Calculated properties

| Compound | Space group | Theory | Real part of the dielectric constant at a wavelength of 633 nm | Imaginary part of the dielectric constant at a wavelength of 633 nm |
|---|---|---|---|---|
| Zr10CuSn7 | P-31m | r2SCAN | 5.8 | 18 |
| Hf2AuAl3 | Fmmm | r2SCAN | 5.9 | 21 |
| HfTiRh2 | Cmcm | r2SCAN | 0.11 | 17 |
| LaY2Ag2Al7 | R-3m | r2SCAN | -0.05 | 27 |
| MoCr2C | Cmcm | r2SCAN | 1.4 | 34 |
| Ba4PdAg3 | Pmm2 | r2SCAN | -2.3 | 10 |
| Ba4RhAg2 | C2/m | r2SCAN | -0.67 | 14 |
| ScIr3Ge7 | R-3c | r2SCAN | 16 | 25 |
| Y2Ni4InSn3 | P-4m2 | r2SCAN | -2.7 | 11 |
| GeIrS3 | P2_1/m | r²SCAN+rVV10 | 13 | 11 |
| ZrNi | Pnma | r2SCAN | 1.1 | 25 |
| Y2NiZn5 | Cmcm | r2SCAN | -11 | 15 |
| β-USi2 | P6/mmm | r2SCAN | -3.1 | 22 |
| YFeSi3 | I4mm | r2SCAN | 4.0 | 29 |
| ScHf2AuN | P4/mmm | r2SCAN | 12 | 17 |
| Sc3RuIr2Ge3 | Amm2 | r2SCAN | 3.2 | 16 |
| ordered CaMg1.5Zn0.5 | R-3m | r2SCAN | -16 | 5.9 |
| CeRh2B2C | I4/mmm | r2SCAN | -0.09 | 24 |
| SrAg4As2 | R-3m | r2SCAN | 16 | 20 |
| Nb12AuAl3 | Pmmm | r2SCAN | -7.7 | 30 |
| ScRuCuGa | F-43m | r2SCAN | 2.7 | 12 |
| BaAu2AsSe4 | I222 | r²SCAN+rVV10 | 8.0 | 8.5 |
| YZr3Ir2 | Pmc2_1 | r2SCAN | 5.2 | 19 |
| Sr2Au3Al4Ge | P-4m2 | r2SCAN | -7.1 | 14 |
| Ba2Sn2Ge | C2/m | r2SCAN | 7.1 | 17 |
| LaYPdAu | F-43m | r2SCAN | 1.7 | 8.5 |
| Sr3Pa2ZrN6 | C2/m | r2SCAN | 5.0 | 2.4 |
| Sc5ZrN4 | C2/m | r2SCAN | -1.6 | 11 |
| TiTaZn4 | F-43m | r2SCAN | -0.62 | 19 |
| ScNbSnC | P6_3mc | r2SCAN | 7.3 | 21 |
| FeCo5 | Cmmm | r2SCAN | -0.68 | 13 |
| HfTi2IrAu2Al3 | Amm2 | r2SCAN | -0.26 | 23 |